Simulation summary

With HSE, we obtain for Ta on Ga's site in zinc-blende GaAs [F-43m] (charge 0, spin 1, about Td symmetry, nucleus: As with 4 Ga at 2.45 to 2.46 Å, 6.2 Å from the atom with the most spin, mean of 12 alike) a quadrupole coupling eQVzz/h of ⁷⁵As of -2.04 MHz, a field-gradient asymmetry η of 0.64 and a net spin on the atom (in its Voronoi cell) of 0.003 electrons.